Calculated properties

We ran transition-state theory on RPBE-D3(0) on r²SCAN+rVV10 geometries on a single H₂O molecule on suspended graphene with one H-terminated nanopore (one six-atom ring missing, one H on each of 6 rim atoms) (remark: not checked against measurements; rough, by a factor of ten or more; no tunnelling) and found that its log10 of the through-sheet barrier-crossing rate (s⁻¹ per pore, from the gas phase at 1 bar, 25 °C) is -12.1 and its log10 of the through-sheet barrier-crossing rate (s⁻¹ per pore, from the gas phase at 1 bar, 400 °C) is -2.6.